Simulation summary

Calculations on Ni on Hf's site in HfSiO4 (I41/amd) (charge -2, spin 1, about C2v symmetry, nucleus: Ni with 6 O at 2.07 to 2.20 Å, part of the defect and with the most spin) with r2SCAN on HSE06 geometries (remark: transition-metal guests' couplings missed their lab check; the orbital term is left out, and may be large) yield a ⁶¹Ni anisotropic hyperfine interaction constant b (A_∥ = a + 2b) of 4.04 MHz.